According to optB86b-vdW on r²SCAN geometries, niobium diffusing by the vacancy mechanism in RhAl (space group Pm-3m) (on Rh's site, paired with a vacancy of Rh) (remark: not checked against measurements) has a binding energy of the solute–vacancy pair (positive values mean binding) of 0.08 eV. At the HSE06 + transition-state theory with a kT/h prefactor level, a regular Si-O bond near the interface of SiO2 on the polar faces of 4H-SiC (model 4) (1.4 Å into the amorphous SiO2 from interface 1, the Si face, (0001), of 4H-SiC against SiO2, total charge 0, reaction: Si-O + H2 → Si-H + H-O) (remark: one path at one site in one model; not checked against measurements) shows a log10 of the zero-point-energy-corrected forward reaction frequency in Hz (s⁻¹) at 125 °C of -17.6, a log10 of the zero-point-energy-corrected forward reaction frequency in Hz (s⁻¹) at 400 °C of -4.9, a log10 of the reverse-reaction rate per second with zero-point vibrational energy correction, 125 °C of 2.7 and a log10 of the reverse-reaction rate per second with zero-point vibrational energy correction, 400 °C of 7.1. At the harmonic transition-state theory on optB88-vdW//rev-vdW-DF2 level, the surface reaction NH3* → NH2* + H* over Ir(211) in the presence of 1.6 adsorbed acac groups per nm² (1.82 nm² cell, acac: acetylacetonate) (remark: the same calculation in rev-vdW-DF2 missed its lab check on clean surfaces' barriers; the layer has a lower arrangement that the search missed; counts from the reactant's rearranged layer; the search may have missed a lower arrangement of the layer; any barrier to entering the layer is left out) shows a log₁₀ of the reaction probability per gas-surface collision at 300 °C, without blocking by the layer of -0.3. According to r²SCAN+rVV10, a C atom (in C13H17O4Zr; bonded to H, 2 C and Zr; C-C 1.41 to 1.42 Å, C-Zr 2.52 Å; one of 4 alike) of the adsorbed product of the step O-Zr(MeCp)2(OMe)* + O3 → O-Zr(MeCp)(OMe)(MeCpO3)* (earlier: Zr(MeCp)2Me(OMe) binds at O-H and loses Me as CH4) on α-cristobalite SiO2(101) with 4.9 single silanols per nm² (coverage 0.61 per nm²) (remark: the product may have lower forms) has a C-H bond distance of 1.08 Å and a height above the topmost non-hydrogen atom of the adsorbate-free surface of 3.9 Å.